Formula & Symmetry & Case & Method & Remark & Surface energy per unit area [J/m²] & experiment \\
\hline
V & Im-3m & (001) surface, 8.9 Å film & DFT (LDA) & doubtful: it includes the strain energy of another functional's geometry & 2.8 & V (bcc, Im-3m): mean surface energy 2.5 J/m² \\
Sr₂Ag₂Ga & No. 15 & (100) surface plane, 10.0 Å thin film & PET-MAD-S 1.6 (machine-learned potential) & - & 0.6 & - \\
Pd₃Se₂ & No. 63 & (100) surface plane, 3.6 Å thin film & DFT (LDA) & doubtful: it includes the strain energy of another functional's geometry & 0.5 & - \\
V₄AuAsN₂ & No. 187 & (11-20) surface plane, 4.5 Å thin film & PET-MAD-S 1.6 (machine-learned potential) & - & 1.8 & - \\
SrNiCu2 & R3m & (11-20) surface, 10.3 Å film & PET-OMat-S (machine-learned potential) & - & 1.0 & - \\
CoNi₂ & No. 15 & (100) surface plane, 8.0 Å thin film & DFT-HSE06 & doubtful: it includes the strain energy of another functional's geometry & 1.6 & - \\
LaIrAl₃ & No. 107 & (100) surface plane, 6.4 Å thin film & vdW-DF-C09 & doubtful: it includes the strain energy of another functional's geometry & 1.7 & - \\
PtAuSn₄ & No. 123 & (101) surface plane, 3.8 Å thin film & DFT-PBEsol & - & 0.6 & - \\
Y₂FeC₂ & No. 12 & (001) surface plane, 11.3 Å thin film & HSE12s & doubtful: it includes the strain energy of another functional's geometry & 1.9 & - \\
Sc3Pd2Zn & P4/mmm & (110) surface, 9.3 Å film & DFT-PBEsol & - & 1.4 & - \\
Mg₂CdHgTe₄ & No. 156 & (11-20) surface plane, 4.6 Å thin film & HISS & doubtful: it includes the strain energy of another functional's geometry & 0.2 & - \\
PdAu₃Cu₂In₃ & No. 189 & (10-10) surface plane, 13.2 Å thin film & DFT-PBEsol & - & 1.1 & - \\